DFT results

Formula & Symmetry & Case & Functional & Remark & Result \\
\hline
CaNi4Sb2 & R-3m & - & MACE-MPA-0 (machine-learned potential) & - & C11 156.6 GPa; C12 65.01 GPa; C13 43.97 GPa; C33 87.75 GPa; C44 16.67 GPa \\
Hg1 Mg1 Se1 Te1 & No. 31 & - & r²SCAN & - & calculated energy gap 0.71 eV \\
Zr2RuCo & R-3m & - & r²SCAN & not the ground state & heat of formation -0.48 eV/atom \\
P1 Ta1 & No. 225 & - & TPSS & - & density of electronic states g(E) within roughly 0.2 eV on either side of the Fermi level 0.677 states/eV per atom; Fermi-surface average of vF 7.262 10⁵ m/s \\
Cs2 Mg1 Sn1 Te4 & No. 121 & - & B1WC & - & calculated minimum vertical band gap 2.340 eV \\
Ba1 O3 Sr3 & No. 44 & - & PBEsol+D3 & - & hole effective mass mh* harmonically averaged over directions 0.554 m_0 \\
MoFeIrPb & R3m & on the lattice of MoFeIrGe & r²SCAN & - & calculated energy gap 0.00 eV \\
Bi1 Ca4 N2 Sb1 Zn2 & No. 123 & - & HSE & doubtful: it includes the strain energy of another functional's geometry & heat of formation -0.74 eV/atom \\
O4 Sn1 V1 & No. 26 & - & CHGNet 0.3.0 (machine-learned potential) & - & average volume per atom 12.6 Å3/atom \\
Ge4 S2 Se1 Sn4 Te5 & No. 10 & +3% (001) biaxial strain & GGA-PBEsol & - & average volume per atom 26.5 Å3/atom \\
Cl6 Ge2 Pb1 & No. 12 & -2% uniaxial deformation along [100] & r²SCAN & - & hole effective mass mh* harmonically averaged over directions 2.439 m_0 \\
Co7SnAl4 & P-3m1 & - & r²SCAN & doubtful & GH 81.09 GPa; Young's modulus E in the Hill approximation 206.7 GPa; C11 301.9 GPa; C12 87.27 GPa; C13 74.61 GPa; C33 300.0 GPa \\
Cr1 F2 O1 & No. 123 & - & LDA & not the ground state & average volume per atom 12.3 Å3/atom \\
PbMgSeTe & P2/m & - & optPBE-vdW & doubtful: it includes the strain energy of another functional's geometry & heat of formation -0.74 eV/atom \\
Bi1 In1 S2 & No. 12 & under 6 GPa & GGA-PBEsol & - & average volume per atom 22.6 Å3/atom \\
Mg3 Pd2 Y1 & No. 191 & - & r²SCAN & - & density of electronic states g(E) within roughly 0.2 eV on either side of the Fermi level 0.544 states/eV per atom \\
HfSnS3Se & Cm & -0.8% uniaxial strain along [010] & r2SCAN+D3(BJ) & - & average volume per atom 23.6 Å3/atom \\
Co2 Ge1 P1 Sr1 & No. 42 & ordered Fmm2 structure & MACE-MPA-0 (machine-learned potential) & - & K0 66 GPa \\
Zr2HgGa & P4/mmm & - & GGA-PBEsol & - & density of electronic states g(E) within roughly 0.2 eV on either side of the Fermi level 0.730 states/eV per atom; Fermi-surface average of vF 4.064 10⁵ m/s \\
S2 Se2 Ti1 Zr1 & No. 164 & - & SCAN+rVV10 & - & calculated energy gap 0.00 eV \\
O6 Sn1 Sr2 Zr1 & No. 25 & - & evGW@r2SCAN & - & calculated energy gap 6.40 eV \\
Al1 Pt6 Y2 & No. 12 & (001) plane strained biaxially by +1.5%, remaining dimensions unchanged & PET-OMat-S (machine-learned potential) & - & ΔE vs. the undeformed cell 8.997 meV atom⁻¹; average in-plane stress (tensile positive) 5.056 GPa \\
SrSn2Te3 & P-3m1 & - & r²SCAN & - & Debye temperature derived from elastic moduli 213.7 K \\
SbAlCl6 & C2/m & - & PET-OMat-S+D3(BJ) (machine-learned potential) & - & K0 7 GPa \\
Mg1 Po2 Rb2 & No. 72 & - & N12 & doubtful: it includes the strain energy of another functional's geometry & heat of formation -0.71 eV/atom \\
As2 S3 & No. 2 & under uniaxial strain of +1.5% in the [010] direction, other dimensions fixed & HSE06+D3 & - & average nearest-neighbor distance ⟨dNN⟩ 2.252 angstrom; shortest S–neighbor distance in the first coordination shell 2.246 angstrom; longest S–X distance (X = first-shell neighbor) 2.264 angstrom \\
Cl4 O1 Rb1 V1 & No. 5 & in the unit cell of RbVOBr4 & HSE06+D3(BJ) & - & calculated minimum vertical band gap 2.730 eV \\
Ba2SrAl2SnSe9 & P-3m1 & - & r²SCAN & - & crystal density 5.163 g/cc; average nearest-neighbor distance ⟨dNN⟩ 2.735 angstrom; lattice constant a 7.235 angstrom; unit-cell edge length c 8.839 angstrom; Se-site bond length averaged over the 2 nearest neighbours 2.557 angstrom \\
Br2 Co1 Cr1 S2 & - & freestanding sheet, uniaxial ε = -1% along the shortest lattice translation & GGA-PBEsol & - & ionization potential (IP) 5.62 eV \\
Cd1 Hg1 Se3 Zn1 & No. 156 & - & Stillinger-Weber (force field) & - & C44 21.21 GPa; νH 0.306; polycrystalline longitudinal sound velocity 3.738 km/s; polycrystalline shear wave velocity 1.976 km/s; Debye temperature derived from elastic moduli 221.8 K \\
Ag2 Co1 Cu3 Sn2 & No. 6 & - & PET-OMat-S (machine-learned potential) & - & average volume per atom 15.8 Å3/atom \\
GeBiSe3 & R-3 & - & PET-OMAD-S+D3(BJ) (machine-learned potential) & - & average volume per atom 25.0 Å3/atom \\